DFT results

crystal & functional & remark & result \\
\hline
TaPt3–CdTe (001) interface & r2SCAN with HSE06 band edges & this method failed its lab check & electron barrier 0.78 eV; hole barrier 0.46 eV \\
ZrOs–AlN (000-1) interface & DFT-r2SCAN & - & interface energy 2.43 J/m² \\